With rev-vdW-DF2, we obtain for an ordered monolayer of the phosphonic acid C6H6F9O3P (R-PO(OH)2 → RPO3H* + H*, R = 1H,1H,2H,2H-perfluorohexyl, H* on a surface anion) on clean AlN(10-10) (3.24 molecules per nm², 1 per cell) (remark: protons moved, so the layer isn't quite the equation's product) a number of gauche bonds in the tails of 0 per cell, a mean number of bonds to the surface of 2 per molecule and a mean bond length from the molecule's O to the surface's Al of 1.75 Å.
Calculations on the gas-phase ligand exchange Mo(N(CH<sub>3</sub>)<sub>2</sub>)4 + AlH<sub>3</sub> → MoH(N(CH<sub>3</sub>)<sub>2</sub>)3 + AlH<sub>2</sub>(N(CH<sub>3</sub>)<sub>2</sub>) with ωB97X-D3(BJ) yield a reaction entropy at 298 K and 1 bar of 57.0 J/(mol K) and a zero-point contribution to the reaction enthalpy of 2.1 kJ/mol.
With HSE06 on r2SCAN+rVV10 geometries, we obtain for layered hexagonal (held flat) GaN with In on 8.33% of the cation sites (clamped to the wurtzite phase's (0001) plane at +1% biaxial strain, one quasi-random Ga44In4N48 cell) (remark: not checked against measurements) an energy relative to the wurtzite film of 520.2 meV per formula unit.
Calculations on F occupying the oxygen site in a-InGaZnO<sub>4</sub> cooled from the melt at 3 K/ps (at an O site originally bonded to Ga at 1.90 Å, Zn at 1.92 Å, Zn at 2.01 Å, In at 2.30 Å, Fermi level at the conduction band minimum, against ½F2 and ½O2) with DD-PBE0 (remark: a learned potential made the glass; not checked against measurements; one site in one model; includes a lasting rearrangement of the glass) yield a formation energy (charge +1) of -0.07 eV.
Calculations on P42/nmc tetragonal ZrO<sub>2</sub>:C (1.56% of anion sites) with charge-compensating V_O (1.56% of O sites) (stress-free, Zr32CO62 cell) with PBEsol (remark: the same calculation in r2SCAN+rVV10 missed its lab check) yield a mean static permittivity (at fixed strain) of 48.1, a lowest principal static permittivity (at fixed strain) of 20.8, a middle principal static permittivity (at fixed strain) of 60.8 and a highest principal static permittivity (at fixed strain) of 62.7.
With optB88-vdW//rev-vdW-DF2, we obtain for the bond-breaking step that turns adsorbed SiHI<sub>3</sub> into adsorbed SiHI<sub>2</sub> plus iodine adatom on Co/Si-terminated CoSi<sub>2</sub>(110) (remark: not checked against measurements) a reaction energy (each species adsorbed separately) of -1.23 eV.
Calculations on a Ga atom (bonded to 4 O; 3.82 Å from the defect) at an O vacancy (charge +2; the missing O was bonded to 2 Ga and 1 Zn; nearest metals Ga at 2.0 Å, Ga at 2.1 Å, Zn at 2.5 Å, Ga at 3.6 Å and Zn at 3.7 Å) in amorphous Ga-Zn oxide (Ga:Zn = 5:1) with LAK on r2SCAN geometries (remark: such values missed their lab check; a learned potential made the glass) yield a quadrupole coupling C_Q of ⁷¹Ga of -28.9 MHz.
With r2SCAN+rVV10, we obtain for vacancy-compensated antipolar Pbca-ZrO<sub>2</sub> (6.25 cation% Al, 3.12 cation% Si, 1.56% of O sites vacant) (stress-free, one quasi-random Zr29Al2SiO63 cell) an effective coordination number of Al of 5.7, a mean bond length of Al of 1.965 Å, an effective coordination number of Zr of 6.7, a mean bond length of Zr of 2.140 Å, an effective coordination number of Si of 4.0 and a mean bond length of Si of 1.660 Å.